Simulation summary

Calculations on Ca2Ru5Ga9 in I4/mmm with r2SCAN yield a heat of formation of -0.47 eV atom⁻¹.
With optB86b-vdW, we obtain for RbIrSi in P4/nmm a heat of formation of -0.38 eV atom⁻¹.
With r2SCAN, we obtain for tetragonal SrPdCuAl₅ in P4mm a heat of formation of -0.43 eV atom⁻¹.
With HSE06, we obtain for orthorhombic YMoB₄ in Pbam a heat of formation of -0.69 eV atom⁻¹.